Computed values

With ωB97M-V//ωB97X-D3(BJ), we obtain for the reactant complex of the gas-phase protolysis Pt(acac)2 + N2H4 → Pt(NH2NH)(acac) + Hacac (singlet; Hacac: acetylacetone (enol), acac: acetylacetonate) (remark: not checked against measurements) a relative enthalpy at 298 K (vs. separated reactants) of -26.6 kJ mol⁻¹.
With r²SCAN-D4//ωB97X-D3(BJ), we obtain for the reactant complex of the gas-phase reaction Si(CH3)2(N(CH3)2)2 + Si(OH)(OSiH3)3 → Si(OH)(CH3)2(N(CH3)2) + Si(OSiH3)3(N(CH3)2) (singlet; second reactant: a molecular model of a lone silanol; surface modeled: silica) (remark: not checked against measurements) a relative enthalpy at 298 K (vs. separated reactants) of -53.5 kJ mol⁻¹.
With PBE0-D3(BJ)//ωB97X-D3(BJ), we obtain for the reactant complex of the gas-phase protolysis WH2Cp2 + HCOOH → WH(HCOO)Cp2 + H2 (in the singlet electronic state) (remark: not checked against measurements) a relative enthalpy at 298 K (vs. separated reactants) of -42.1 kJ mol⁻¹.
Calculations on the reactant complex of the gas-phase reaction Ru(C2H5)Cp(CO)2 + Si(O)(OSiH3)3 → Ru(C2H4)Cp(CO)2 + Si(OH)(OSiH3)3 (doublet; second reactant: a molecular model of a non-bridging oxygen, which is an Si-O radical; surface modeled: silica) with ωB97M-V//ωB97X-D3(BJ) (remark: not checked against measurements) yield a relative enthalpy at 298 K (vs. separated reactants) of -115.3 kJ mol⁻¹.
With PW6B95-D3(BJ)//ωB97X-D3(BJ), we obtain for the prereactive complex in the gas-phase abstraction reaction of Zn(C₂H₅)₂ with OH forming Zn(C₂H₄)(C₂H₅) and H₂O (spin doublet) (remark: not checked against measurements) a relative enthalpy at 298 K (vs. separated reactants) of -172.4 kJ mol⁻¹.
Calculations on the reactant complex of the gas-phase ligand exchange Pt(MeCp)(CH3)3 + Al(CH3)3 → Pt(CH3)4 + Al(MeCp)(CH3)2 (in the singlet electronic state) with ωB97M-V//ωB97X-D3(BJ) (remark: not checked against measurements) yield a relative enthalpy at 298 K (vs. separated reactants) of -18.6 kJ mol⁻¹.
Calculations on the product complex of the gas-phase reaction Hf(CH3O)(MeCp)2(CH3) + SiH(NH2)3 → HfH(CH3O)(MeCp)2 + Si(CH3)(NH2)3 (singlet; second reactant: a molecular model of a hydride on nitride; surface modeled: silicon nitride) with r²SCAN-D4//ωB97X-D3(BJ) (remark: not checked against measurements) yield a relative enthalpy at 298 K (vs. separated reactants) of -52.3 kJ mol⁻¹.
With PBE0-D3(BJ)//ωB97X-D3(BJ), we obtain for the reactant complex of the gas-phase abstraction Rh(Me-amd)(CO)2 + H → Rh(CH3NC(CH2)NCH3)(CO)2 + H2 (doublet; Me-amd: N,N'-dimethylacetamidinate) (remark: not checked against measurements) a relative enthalpy at 298 K (vs. separated reactants) of -107.3 kJ mol⁻¹.